Computed values

* gas-phase reaction Hf(nBu)Cl3 → HfHCl3 + C4H8, C4H8: 1-butene: ωB97M(2)//PBE0-D3(BJ) (remark: not checked against measurements; the saddle lies below the separated products) Δ‡H at 298 K (one step) 113.2 kJ/mol